crystal; space group; method; remark; result
Hf6CuP2; P-62m; DFT (r2SCAN); -; "absorption of a small sphere in water (400 to 700 nm) 14 μm²/μm³; absorption of a small sphere in water (700 to 1350 nm) 4.7 μm²/μm³"
Hf3NiIr2ZnAl2; Amm2; DFT (r2SCAN); metallic, and in good metals electrons carry most of the heat; "bulk over shear modulus 2.79; longitudinal sound speed 4.52 km/s; transverse sound speed 2.23 km/s; mean sound speed 2.50 km/s; Debye temperature 293 K; minimum lattice thermal conductivity 0.78 W/(m K)"
Au5Ag6Sb; Immm, No. 71; DFT (r2SCAN); -; "permittivity at 633 nm (ε1) -18; permittivity at 633 nm (ε2) 14"
orthorhombic perovskite CuSeO3; -; DFT (r2SCAN); -; mean spins with what they induce (Cu) 1 μB